DFT results

Formula  Space group  Case  Theory  Remark  Result
B-Nb2O5  -  gallium atom occupying a niobium lattice site (Ga_Nb)  DD-RSH-CAM  -  emission width at 300 K (electron capture at charge -1) 0.84 eV
zincblende GaP  F-43m, cubic  ruthenium at an interstitial site (Ru_i)  DD-RSH-CAM  a lower state may be missing; this method missed its lab check on levels  emission width at 300 K (electron capture at charge +1) 0.26 eV
sphalerite ZnSe  -  germanium atom occupying a selenium lattice site (Ge_Se)  DD-RSH-CAM  -  emission width at 300 K (hole capture at charge -1) 0.36 eV
ZrO2  P42/nmc  interstitial Mg  DD-RSH-CAM  a lower state may be missing; this method missed its lab check on levels  emission width at 300 K (hole capture at charge +1) 0.69 eV
4H-SiC  P6_3mc, hexagonal  chromium atom occupying a carbon lattice site (Cr_C), Wyckoff 2a site, 4-fold coordinated by Si, mean neighbour distance 1.89 Å  HSE  this method missed its lab check on levels  emission width at 300 K (hole capture at charge 0) 0.45 eV
α-Al2O3  -  silver atom occupying an aluminum lattice site (Ag_Al)  DD-RSH-CAM  -  emission width at 300 K (electron capture at charge -1) 0.86 eV
ferroelectric LiTaO3  R3c  Cl on O's site  HSE  this method missed its lab check on levels  emission width at 300 K (hole capture at charge 0) 0.68 eV
beta-Si3N4  -  palladium atom occupying a silicon lattice site (Pd_Si)  HSE  -  emission width at 300 K (electron capture at charge -1) 0.63 eV
anatase (TiO2)  -  aluminum at an interstitial site (Al_i)  DD-RSH-CAM  a lower state may be missing; this method missed its lab check on levels  emission width at 300 K (hole capture at charge +2) 0.77 eV
sinoite (Si2ON2)  -  hydrogen atom occupying an oxygen lattice site (H_O)  DD-RSH-CAM  the carriers may be the host's own; a charge may not be stable; this method missed its lab check on levels  emission width at 300 K (hole capture at charge 0) 0.72 eV
wurtzite CdS  -  nickel at an interstitial site (Ni_i)  DD-RSH-CAM  a lower state may be missing; this method missed its lab check on levels  emission width at 300 K (hole capture at charge +1) 0.51 eV
monoclinic ordered In0.125Al0.875N  Cm, monoclinic  magnesium atom occupying an indium lattice site (Mg_In), ordered alloy  DD-RSH-CAM  this method missed its lab check on levels  emission width at 300 K (electron capture at charge 0) 0.64 eV
c-BP  -  arsenic at an interstitial site (As_i)  HSE  a lower state may be missing; not converged with the cell's size; this method missed its lab check on levels  emission width at 300 K (hole capture at charge -1) 0.28 eV
diamond cubic Si  -  substitutional cobalt (Co_Si)  HSE  this method missed its lab check on levels  emission width at 300 K (hole capture at charge -1) 0.22 eV
zincblende InP  -  boron atom occupying a phosphorus lattice site (B_P)  HSE  -  emission width at 300 K (electron capture at charge -1) 0.26 eV
α-Ga2O3  -  molybdenum at an interstitial site (Mo_i)  DD-RSH-CAM  a lower state may be missing; the guest may have taken a host atom's site; this method missed its lab check on levels  emission width at 300 K (hole capture at charge +3) 0.73 eV
cubic MgO  Fm-3m, cubic  aluminum at an interstitial site (Al_i)  DD-RSH-CAM  a lower state may be missing; a charge may not be stable; this method missed its lab check on levels  emission width at 300 K (hole capture at charge +2) 1.04 eV
cristobalite-like GeSe2  I-42d, tetragonal  tungsten atom occupying a germanium lattice site (W_Ge)  DD-RSH-CAM  -  emission width at 300 K (electron capture at charge +1) 0.31 eV
2H-MoS2  P63/mmc  I on S's site  DD-RSH-CAM  this method missed its lab check on levels  emission width at 300 K (hole capture at charge 0) 0.22 eV
alpha-As2Te3  C2/m, monoclinic  silicon atom occupying an arsenic lattice site (Si_As), 4i site, CN = 6 (Te), mean d = 2.87 Å  HSE  a charge may not be stable; this method missed its lab check on levels  emission width at 300 K (hole capture at charge -1) 0.19 eV
monoclinic ordered Sc0.125Al0.875N  Cm, monoclinic  hafnium atom occupying a scandium lattice site (Hf_Sc), ordered alloy  HSE  this method missed its lab check on levels  emission width at 300 K (hole capture at charge 0) 0.72 eV
orthorhombic ordered Hf0.5Zr0.5O2  Cmmm, orthorhombic  erbium atom occupying a zirconium lattice site (Er_Zr)  DD-RSH-CAM  a lower state may be missing; this method missed its lab check on levels  emission width at 300 K (electron capture at charge 0) 0.76 eV
wurtzite ZnO  P6_3mc, hexagonal  antimony atom occupying a zinc lattice site (Sb_Zn)  HSE  a charge may not be stable  emission width at 300 K (electron capture at charge +3) 0.51 eV
zircon (ZrSiO4)  -  arsenic atom occupying an oxygen lattice site (As_O)  HSE  not checked against measurements  emission width at 300 K (hole capture at charge -1) 0.64 eV
fluorite CeO2  -  arsenic at an interstitial site (As_i)  DD-RSH-CAM  a lower state may be missing; this method missed its lab check on levels  emission width at 300 K (hole capture at charge +2) 0.67 eV
A-La2O3  -  palladium atom occupying a lanthanum lattice site (Pd_La)  DD-RSH-CAM  a charge may not be stable  emission width at 300 K (hole capture at charge -2) 0.86 eV
ferroelectric LiNbO3  -  aluminum at an interstitial site (Al_i)  HSE  a lower state may be missing; the guest may have taken a host atom's site; this method missed its lab check on levels  emission width at 300 K (hole capture at charge +2) 0.61 eV
3R-InSe  -  germanium atom occupying a selenium lattice site (Ge_Se), Wyckoff 3a site, 3-fold coordinated by In, mean neighbour distance 2.65 Å  HSE  -  emission width at 300 K (hole capture at charge -1) 0.26 eV
C-type Dy2O3  -  chlorine atom occupying an oxygen lattice site (Cl_O)  DD-RSH-CAM  a lower state may be missing; this method missed its lab check on levels  emission width at 300 K (hole capture at charge 0) 0.65 eV
rhombohedral ZnInGaO4  R3m, rhombohedral  chromium atom occupying a zinc lattice site (Cr_Zn)  DD-RSH-CAM  this method missed its lab check on levels  emission width at 300 K (hole capture at charge +1) 0.80 eV
2H-WS2  P63/mmc  Ir on W's site  HSE  -  emission width at 300 K (electron capture at charge 0) 0.22 eV
monoclinic Al7BN8  Cm, monoclinic  tin atom occupying an aluminum lattice site (Sn_Al), chemically ordered alloy, 4b site, 4 N neighbors, mean bond length 1.90 Å  DD-RSH-CAM  a charge may not be stable; this method missed its lab check on levels  emission width at 300 K (hole capture at charge 0) 0.78 eV